- amorphous InGaZnO4 of low density (5.53 g/cm³), O atom (bonded to 1 In and 3 Zn; 2.75 Å from the defect) at an O vacancy holding two H (charge +2; as one H on metal and a hydroxyl; the missing O was bonded to 1 In, 1 Ga and 1 Zn; nearest metals Zn at 1.9 Å, In at 2.1 Å, Ga at 2.7 Å, Zn at 3.4 Å and Zn at 3.4 Å): HSE06 on r2SCAN geometries (remark: such values missed their lab check; a learned potential made the glass; the sign means little, as η is near 1) ¹⁷O quadrupolar coupling constant C_Q 1.53 MHz